Calculated properties

crystal & space group & system & functional & remark & substitution energy [eV] \\
\hline
Mg2Cd2S3Te & R3m & I substituting for Te, 1 in 4 & SOGGA & doubtful & 0.25 \\